First-principles data

compound	symmetry	functional	E(VB) − E(VB−1) [eV]
SrCd$_{2}$Br$_{6}$·8H$_{2}$O	P2$_{1}$2$_{1}$2	r²SCAN+rVV10	0.00
AgB$_{3}$O$_{5}$	Pna2$_{1}$	DFT (r2SCAN)	0.00
SnN$_{2}$H$_{6}$F$_{4}$	P2$_{1}$/c	r²SCAN+rVV10	0.00
PbCuScSe3	Cmcm	DFT (r2SCAN)	0.10
RbKPtC2	P3m1	DFT (r2SCAN)	0.00
NaK$_{2}$RbBr$_{4}$	Cmcm	r²SCAN+rVV10	0.00
C$_{14}$H$_{9}$ClN$_{2}$	P2$_{1}$	r²SCAN+rVV10	0.00
C$_{14}$H$_{28}$Li$_{4}$O$_{20}$	P-1	r²SCAN+rVV10	0.60
MgK$_{2}$H$_{4}$	I4/mmm	DFT (r2SCAN)	0.19
Cs2ThCl4F2	C2/m	r²SCAN+rVV10	0.01
C3H10CdNO7P	No. 9	r²SCAN+rVV10	0.00
BiCa$_{2}$F	P4/nmm	DFT (r2SCAN)	0.00
PaAgLi$_{2}$Se$_{4}$	P2/m	DFT (r2SCAN)	0.42
C$_{18}$H$_{11}$N$_{3}$O$_{2}$	P1	r²SCAN+rVV10	0.03
LiZrSbS4	Imma	DFT (r2SCAN)	0.11
WCdBa$_{2}$O$_{6}$	C2/m	DFT (r2SCAN)	0.00
K$_{5}$SiO$_{5}$H	C2/m	DFT (r2SCAN)	0.00
Sr2ZnBiAs	Cmc21, orthorhombic	r²SCAN+rVV10	0.49
Sr$_{6}$AsP$_{2}$Cl$_{3}$	C2/m	r²SCAN+rVV10	0.00
AlK$_{6}$P$_{3}$	P2$_{1}$/m	r²SCAN+rVV10	0.20
WBa$_{2}$N$_{3}$	P-1	DFT (r2SCAN)	1.57
FeSi-type osmium monosilicide	P2$_{1}$3	DFT (r2SCAN)	0.16
ordered BaTe$_{0.25}$Se$_{0.75}$	Pmmm	r²SCAN+rVV10	0.00
C$_{21}$H$_{14}$N$_{4}$	P-1	r²SCAN+rVV10	0.05
LaH(CN$_{2}$)	P2$_{1}$/m	DFT (r2SCAN)	0.16
CaCs$_{2}$H$_{2}$F$_{2}$	I4/mmm	DFT (r2SCAN)	0.45
Na$_{7}$O$_{2}$I$_{2}$Cl	I4/mmm	DFT (r2SCAN)	0.00
C$_{10}$H$_{16}$N$_{2}$S$_{4}$	P-1	r²SCAN+rVV10	0.18
La2ZnTiO6	R-3	DFT (r2SCAN)	0.03
potassium yttrium polyphosphate (KYP$_{4}$O$_{12}$)	P2$_{1}$	DFT (r2SCAN)	0.01
Al$_{2}$Ca$_{3}$P$_{4}$	Pnnm	DFT (r2SCAN)	0.07
C13H11ClN2OPt	P-1	r²SCAN+rVV10	0.05